bare TiN(100), MoCl5 adsorbed on a full inhibitor layer of pentanenitrile (bound by BuCN → C5H8N* + ½ H2; 2.8 per nm²), 1.78 nm² cell; optB88-vdW//r²SCAN+rVV10 (remark: not checked against measurements); molecular adsorption energy (negative if bound): -3.23 eV
a-HfO2 with an OH site density of 6.7 sites/nm², inhibitor layer of dichlorodimethylsilane (bound by SiMe2Cl2 + H* → SiC2H6Cl* + HCl), 1.19 nm² cell; HSE06-D3(BJ)//r²SCAN+rVV10 (remark: r2SCAN+rVV10 missed its lab check on layers' densities and losses; one patch of a glass that a learned potential made); reaction energy per added molecule (from 0 to 0.8 per nm²): -0.73 eV
methylated amorphous SiO2 (a model of SiOCH), with 2.8 Si-CH3 and 1.4 OH per nm², carrying the product of O-H* + Mo(C6H6)2 → O-Mo(C6H6)(C6H6·H)*, reaction Mo(C6H6)(C6H6·H)* + H2 → Mo(C6H6·H)(H2)* + C6H6 (with the co-reactant's H-H bond parted), 1.45 nm² cell, gas at 10 Pa; transition-state theory on HSE06-D3(BJ)//r²SCAN+rVV10 (remark: not checked against measurements; a lower path may exist; one patch of a glass that a learned potential made; the adsorbed product is no minimum; the slab may have a lower form); log10 of the net rate per site in s⁻¹, ignoring competing reactions (150 °C): -6.2; log10 of the net rate per site in s⁻¹, ignoring competing reactions (250 °C): -4.3; log10 of the net rate per site in s⁻¹, ignoring competing reactions (350 °C): -3.0; log10 of the net rate per site in s⁻¹, ignoring competing reactions (450 °C): -2.1
bare Cu(111), (1-ethyl-1,4-cyclohexadiene)(ethylbenzene)ruthenium adsorbed on a full inhibitor layer of butanethiol (bound by BuSH → C4H9S* + ½ H2; 6.1 per nm²), less one molecule per cell,, 1.48 nm² cell, gas at 10 Pa; transition-state theory on r²SCAN+rVV10 (remark: not checked against measurements; with estimated vibrations); log10 of the equilibrium fractional coverage by the intact molecule, ignoring reactions (250 °C): -9.5
bare W(110), reaction [C4H9S]* + HfCl4 → Cl* + [C4H9S]HfCl3 at a full inhibitor layer of butanethiol (bound by BuSH → C4H9S* + ½ H2; 6.1 per nm²), 1.48 nm² cell, gas at 10 Pa; transition-state theory on r²SCAN+rVV10 (remark: not checked against measurements; from a constrained structure, not a true saddle; the top may be a constrained point on the way into the layer; with estimated vibrations); log10 of the prefactor of the reaction from the adsorbed state in s⁻¹ (250 °C): 11.6; log10 of the rate constant of the reaction from the adsorbed state in s⁻¹ (250 °C): -25.8
Ru(0001), with a quarter layer of O in hcp hollows (2×2), reaction [C4H9S]* + MoO2Cl2 → Cl* + [C4H9S]MoO2Cl at a full inhibitor layer of butanethiol (bound by BuSH → C4H9S* + ½ H2; 5.7 per nm²), less one molecule per cell,, 1.76 nm² cell; rev-vdW-DF2//r²SCAN+rVV10 (remark: not checked against measurements; the reference layer relaxed to a lower form; the top may be a constrained point on the way into the layer); transition-state energy (relative to the separated reactants): 0.21 eV